Computed values

| formula | system | functional | remark | E$_{B}$(Zr 3d5/2) (adsorbate-free surface E$_{vac}$ = 0, calibrated to one experimental line) [eV] |
|---|---|---|---|---|
| hydroxylated (-111) surface of monoclinic ZrO$_{2}$ with 4.5 bridging OH groups per nm² | Zr atom (bonded to 3 N and 2 C, and to 2 O of the surface) of intact adsorbed ZrCp(NMe2)3, surface concentration Γ = 0.75 nm⁻² | PBEsol ΔSCF on r²SCAN+rVV10 geometries | its lab check passed, but had no case like this; partly dissociated, with a bond stretched by over 18%; its calibration, in a metal, may not carry over; a bond of the surface opens; less sure for a transition metal in a compound | 185.38 |